CaGdTi$_2$O$_6$ (space group Pmn2$_1$); r2SCAN meta-GGA; calculated bandgap energy: 0.0 eV
β-zirconium(II) iodide; r²SCAN+D3; density: 5.93 g/cm^3; energy relative to competing phases: -51 meV/atom
Sr$_2$YN$_2$Cl (space group R$\bar{3}$m); r2SCAN meta-GGA; mean atomic volume: 19 Å^3/atom
sodium orthotitanate (space group P$\bar{1}$); DFT (PBE); mean atomic volume: 14 Å^3/atom
BaMnCuAs$_2$ (space group Cccm); r2SCAN meta-GGA; density: 6.09 g/cm^3; energy relative to competing phases: 28 meV/atom; cohesion energy: 3.76 eV per atom; DOS at the Fermi level: 0.27 per eV per atom
Cs$_2$Cd$_3$Te$_4$ (space group Ibam); r2SCAN meta-GGA; magnetic moment: 0.0 μB/atom
LiMg2Ge (space group Fm-3m); r2SCAN meta-GGA; E$_f$: -0.1 eV per atom
CuFe$_7$O$_{12}$ (space group C2); r²SCAN+U; maximum local magnetic moment: 3.90 Bohr magnetons; μ$_{0M}$: 0.38 T; energy by which FM order is favored over the best competing order: -187 meV per magnetic atom
CaTi(BO3)2 (space group R-3); r2SCAN meta-GGA; magnetic moment: 0.0 μB/atom
thallium iron oxide (TlFeO2) (space group P1, #1); r2SCAN meta-GGA; magnetic moment: 0.0 μB/atom
NbRe (space group Fd-3m); r2SCAN meta-GGA; magnetic moment: 0.0 μB/atom
distrontium nitride (space group P$\bar{3}$m1); r²SCAN+rVV10; mean atomic volume: 29 Å^3/atom
BaZn$_5$P$_4$ (space group R3m); r²SCAN+rVV10; calculated bandgap energy: 0.0 eV
Y$_4$BiO$_4$Cl (space group Cmmm); r²SCAN+rVV10; calculated bandgap energy: 1.8 eV
Ba$_4$FeO$_5$ (space group Pmmm); HSE06 hybrid DFT; E$_f$: -2.4 eV per atom
lithium beryllium phosphate (space group Pna2$_1$); r2SCAN meta-GGA; density: 2.64 g/cm^3; energy relative to competing phases: 10 meV/atom; cohesion energy: 5.57 eV per atom